{"formula": "CdIr2Sn2", "sg": "P-3m1", "case": "+2% biaxial strain in the (0001) plane", "xc": "HSE06", "DOS near EF (about ±0.2 eV) [states/eV per atom]": 0.350, "E(ε) − E(0) [meV/atom]": 10.97, "average in-plane stress (tensile positive) [GPa]": 4.406}
{"formula": "In3Al2PSb4", "sg": "R3m, #160", "case": "+2% biaxial strain parallel to (0001)", "xc": "HSE06", "computed E_gap [eV]": 0.25}
{"formula": "Hf2Si3Ge5", "sg": "R3m", "xc": "HSE06", "remark": "doubtful: it includes the strain energy of another functional's geometry", "formation energy from the elements [eV/atom]": 0.27}
{"formula": "MgYFe4", "sg": "F-43m, #216", "xc": "HSE06", "computed E_gap [eV]": 0.00}
{"formula": "BeZnS2", "sg": "P-4m2, #115", "xc": "OFR2", "orientationally averaged effective hole mass (harmonic average) [m_e]": 0.459}
{"formula": "GeSiCSn", "sg": "Cc, #9", "case": "at a pressure of 5 GPa", "xc": "PBEsol", "min. optical phonon freq. at Γ (imag. as negative) [cm^-1]": 88.34}
{"formula": "BaLiSn", "sg": "P63/mmc", "xc": "vdW-DF-C09", "cell volume per atom [Å³ per atom]": 31.3}
{"formula": "IrRhHgGa", "sg": "F-43m, #216", "xc": "r2SCAN", "cell volume per atom [Å³ per atom]": 15.4}
{"formula": "TaRu2Cu", "sg": "Fm-3m", "xc": "PET-OMAD-S (machine-learned potential)", "remark": "without LO-TO splitting", "ω_max(Γ) [cm^-1]": 199}
{"formula": "CsRbInGaO4", "sg": "I-4, #82", "case": "at a pressure of 3 GPa", "xc": "PBEsol", "remark": "without LO-TO splitting", "ω_max(Γ) [cm^-1]": 724}
{"formula": "MnGe4", "sg": "Im-3m, #229", "xc": "OFR2", "DOS near EF (about ±0.2 eV) [states/eV per atom]": 0.541, "spin polarisation of the electronic states near the Fermi level [%]": 19.01, "maximum local spin moment [μB]": 2.713}
{"formula": "YInOSe2", "sg": "P4/nmm, #129", "xc": "r2SCAN", "bulk modulus K [GPa]": 77}
{"formula": "KRbAgRhF6", "sg": "F-43m, #216", "xc": "r2SCAN", "cell volume per atom [Å³ per atom]": 16.1}
{"formula": "Fr2NbSeI5", "sg": "I4mm", "xc": "r2SCAN", "cell volume per atom [Å³ per atom]": 44.2}
{"formula": "KLaTi2O6", "sg": "Imm2, #44", "xc": "r2SCAN", "computed minimum direct band gap [eV]": 2.404}
{"formula": "RbLaIn2Cl6", "sg": "R3", "case": "+1.6% biaxial strain in the (10-10) plane", "xc": "r2SCANh", "computed E_gap [eV]": 4.47}